According to DFT (PBE), KBiS2 [R-3m] has a density of 4.65 g/cc, a formation energy with respect to competing phases of -68 meV/atom and a cohesion energy of 3.19 eV atom⁻¹.
At the r2SCAN meta-GGA level, BaNaSb [P$\bar{6}$2m] shows a density of 4.39 g/cc, a formation energy with respect to competing phases of -76 meV/atom and a cohesion energy of 2.96 eV atom⁻¹.
At the r2SCAN meta-GGA level, Nb2W2Fe3 [P6/mmm] shows a density of 11.79 g/cc, a formation energy with respect to competing phases of 71 meV/atom, a cohesion energy of 6.08 eV atom⁻¹ and a Fermi-level density of states of 0.75 per eV per atom.
According to r2SCAN+rVV10, Br$_{2}$MgPtTe$_{2}$ [P3m1] has a density of 6.27 g/cc, a formation energy with respect to competing phases of 32 meV/atom and a cohesion energy of 3.69 eV atom⁻¹.
At the r2SCAN meta-GGA level, Co$_{4}$Fe$_{3}$Ge [P4/mmm] shows a density of 8.56 g/cc, a formation energy with respect to competing phases of 6 meV/atom, a cohesion energy of 4.80 eV atom⁻¹ and a Fermi-level density of states of 0.24 per eV per atom.
At the r2SCAN meta-GGA level, Fe2P-type GePt$_{2}$ [P$\bar{6}$2m] shows a density of 16.55 g/cc, a formation energy with respect to competing phases of 68 meV/atom, a cohesion energy of 5.44 eV atom⁻¹ and a Fermi-level density of states of 0.19 per eV per atom.
According to r2SCAN+U, Cr2NbVO8 [Imm2] has a density of 5.03 g/cc and a formation energy with respect to competing phases of 40 meV/atom.
According to r2SCAN+rVV10, KTlCrCl4 [P21] has a density of 3.82 g/cc and a cohesion energy of 3.38 eV atom⁻¹.
According to r2SCAN meta-GGA, AgAuCs$_{2}$O$_{2}$ [Imm2] has a density of 6.16 g/cc and a cohesion energy of 3.14 eV atom⁻¹.
According to r2SCAN meta-GGA, GdLaSb$_{4}$ [Cmc2$_{1}$] has a density of 7.28 g/cc, a formation energy with respect to competing phases of 26 meV/atom, a cohesion energy of 3.97 eV atom⁻¹ and a Fermi-level density of states of 0.25 per eV per atom.
According to DFT (PBE), AuPRb$_{2}$ [Cmcm] has a density of 5.06 g/cc, a formation energy with respect to competing phases of -44 meV/atom and a cohesion energy of 2.49 eV atom⁻¹.
At the r2SCAN+D4 level, SbBr2F [Cm] shows a density of 4.26 g/cc.
At the r2SCAN meta-GGA level, MgMn2O4 [P4122] shows a density of 4.51 g/cc, a formation energy with respect to competing phases of -4 meV/atom and a cohesion energy of 5.15 eV atom⁻¹.
At the r2SCAN meta-GGA level, Mn$_{2}$Se$_{4}$Sn [C2/m] shows a density of 5.22 g/cc, a formation energy with respect to competing phases of 78 meV/atom and a cohesion energy of 3.47 eV atom⁻¹.
According to r2SCAN meta-GGA, trigonal BaSi$_{2}$ [P$\bar{3}$m1] has a density of 4.20 g/cc, a cohesion energy of 4.22 eV atom⁻¹ and a Fermi-level density of states of 0.28 per eV per atom. Measurements on BaSi2 (P-3m1) find a density of 4.26 g/cm³ (high-pressure form, EuGe2 type).
According to r2SCAN+rVV10, InKO$_{6}$Zr$_{2}$ [R$\bar{3}$] has a density of 4.17 g/cc, a formation energy with respect to competing phases of 154 meV/atom and a cohesion energy of 6.14 eV atom⁻¹.